Computed values

hydroxylated rutile SnO$_{2}$(110) with 4.7 terminal OH and 4.7 bridging OH per nm², reaction O-H* + O-Sn(OH)3* → (O)2Sn(OH)2* + H2O (condensation; following O-H* + SnCl4 → O-SnCl3* + HCl and then O-SnCl3* + H2O → O-SnCl2(OH)* + HCl and then O-SnCl2(OH)* + H2O → O-SnCl(OH)2* + HCl and then O-SnCl(OH)2* + H2O → O-Sn(OH)3* + HCl; the grafted Sn is bonded to one O and one OH of the surface), 1.29 nm² surface cell by HSE06-D3(BJ)//r2SCAN+rVV10 (remark: not checked against measurements; sensitive to the slab's thickness) → reaction energy including product desorption 1.26 eV, ΔE$_{rxn}$ (separated products, best site found) 1.00 eV, energy change of reaction up to the adsorbed products 0.12 eV, energy required to desorb the gaseous product 1.15 eV
amorphous In-Ga-Zn oxide (In:Ga:Zn = 1:1:2), H atom (neighbours Zn at 1.64 Å (which has 3 O), Zn at 1.84 Å (4 O); nearest O at 2.31 and 2.56 Å) at an O vacancy with one H 3.6 Å away (charge 0; as H on metal; the missing O was bonded to 1 In, 1 Ga and 2 Zn; the metals nearest to the vacant site are In at 2.0 Å, In at 2.0 Å, Zn at 2.1 Å, Ga at 2.6 Å and Zn at 3.3 Å) by LAK on r2SCAN geometries (remark: not checked against measurements; a learned potential made the glass; it may ionize in a larger cell; this form is never the stable one in HSE06) → ¹H isotropic hyperfine parameter a 11.3 MHz, principal value of A(¹H) with the smallest magnitude 10.4 MHz, second-strongest principal hyperfine coupling to the hydrogen-1 nucleus 10.9 MHz, strongest principal hyperfine coupling to the hydrogen-1 nucleus 12.6 MHz
zincblende aluminium arsenide, complex of a Si-on-Al substitution and an Al-site vacancy, charge -2, Cs symmetry, atom: the defect's Si, with 4 As as neighbours by r2SCAN meta-GGA → ω$_{E}$ (stiffest axis, all other atoms clamped) 357 cm^-1, Einstein-oscillator wavenumber ν̃_E for one atom vibrating along its second-stiffest axis in an otherwise rigid lattice 324 cm^-1, Einstein wavenumber along the softest principal axis (all other atoms fixed) 323 cm^-1, Einstein wavenumber ν̃_E in the stiffest direction with the remaining atoms held fixed (supercell of 64 sites, one k-point) 355 cm^-1
β-Si$_{3}$N$_{4}$(0001) with F and NH coverages of 6.0 and 6.0 nm⁻², respectively, etch step (*N)2(*NH)SiF + Cl(g) → (*N)2SiClF + *NH• (Cl• breaking the Si-N back bond (to *NH), from the Si side), 1.50 nm² surface cell by HSE06-D3(BJ)//r2SCAN+rVV10 with a ωB97M-V cluster correction (remark: r2SCAN+rVV10 missed its lab check on barriers; a higher saddle may lie on the way; a lower path may exist; any barrier to the etchant's arrival is left out; semilocal DFT tends to lower or remove radicals' barriers; the gas has taken charge in one state, which semilocal DFT tends to put too low; the saddle covers only a later part of the step; the saddle may be that of another motion) → activation barrier relative to the adsorbed state 4.34 eV, E$_{a}$,overall (largest rise from any state to a later one) 4.35 eV
YAG (yttrium aluminium garnet), Cr-on-Y substitution by HSE06 hybrid DFT (remark: this method missed its lab check on levels) → ZPL position for hole capture by a center of charge -1 3.84 eV, reorganisation energy λ for hole capture by a centre of charge -1 1.64 eV, mean energy of the phonons coupled to hole capture by a centre of charge -1 50 meV, HR factor S, lower limit (h⁺ capture, charge state -1) 32.5, crossing-point barrier for nonradiative multiphonon hole capture by the center in charge state -1 0.74 eV, free-to-bound emission peak (radiative hole capture, initial q = -1) 2.20 eV
the gas-phase ligand exchange In(C2H5)F2 + Zn(C2H5)2 → In(C2H5)2F + Zn(C2H5)F by transition-state theory with Eckart tunneling on PW6B95-D3(BJ)//ωB97X-D3(BJ) (remark: not checked against measurements; overstated, as the saddle lies below the reactants; the pair may be trapped as a complex) → log₁₀[k$_{∞}$(100 °C)/(cm³ molec⁻¹ s⁻¹)] -9.8, log₁₀[k$_{∞}$(200 °C)/(cm³ molec⁻¹ s⁻¹)] -10.9, log₁₀[k$_{∞}$(300 °C)/(cm³ molec⁻¹ s⁻¹)] -11.8, log₁₀[k$_{∞}$(400 °C)/(cm³ molec⁻¹ s⁻¹)] -12.4
the gas-phase dissociation FeCpMe(CO)2 → FeCp(CO)2 + CH3 by r2SCAN-D4//ωB97X-D3(BJ) (remark: not checked against measurements) → bond cleavage energy at 0 K 1.74 eV
amorphous In-Ga oxide (In:Ga = 2:1), O atom (bonded to 2 In and 1 Ga; to 3 In and 1 Ga without the defect; 3.21 Å from the defect) at an O vacancy (charge +2; the missing O was bonded to 2 In and 1 Ga; nearest metals Ga at 1.9 Å, In at 2.5 Å, In at 2.8 Å, In at 3.2 Å and In at 3.6 Å) by LAK on r2SCAN geometries (remark: such values missed their lab check; a learned potential made the glass; includes a lasting rearrangement of the glass) → C_Q (e²qQ/h) of ¹⁷O 4.15 MHz
carbon (C) (Fd$\bar{3}$m), complex of a substitutional Al dopant and the vacancy, net spin moment: 0 μB for charge +1, 1 μB for charge 0 by DD-r2SCAN → configuration coordinate displacement ΔQ for the +1/0 transition 0.53 amu^½ Å, largest atom displacement on changing charge state, +1/0 0.08 Å
Zr_Mo + H adatom pair in a suspended 2H-MoTe$_{2}$ monolayer by rev-vdW-DF2 (remark: the same atoms are lower as another defect; a lower bound, as the guest's own compounds aren't counted; not checked against measurements) → neutral defect formation energy under Mo-rich conditions, with Zr referenced to hcp Zr and H to H$_{2}$ gas -0.46 eV, neutral defect formation energy under Te-rich conditions, with Zr referenced to hcp Zr and H to H$_{2}$ gas -1.00 eV
the reaction Pt(CH3)3(Cp)* → Pt(cyclo[CCHCHCHCH])(CH3)3* + H* on Si-terminated PtSi(011) (axes b < a < c) precovered with 2.5 H per nm², 1.58 nm² cell by harmonic transition-state theory on RPBE//rev-vdW-DF2 (remark: any barrier to entering the layer is left out; may be too fast, as any rise to the separated fragments isn't counted) → log10 of the reactive uptake coefficient at 300 °C, excluding site blocking by the layer -14.4
In at the bcc Mo Σ3(110) twist grain boundary, solute coverage of one atom per 0.84 nm² by r2SCAN meta-GGA (remark: only its sign was checked against measurements) → Rice-Wang change in work of separation per solute atom, solute at its most stable site on either fracture surface (negative if embrittling) -2.05 eV, Δ(2γ_int), solute at its most stable site on either fracture surface -0.39 J m⁻²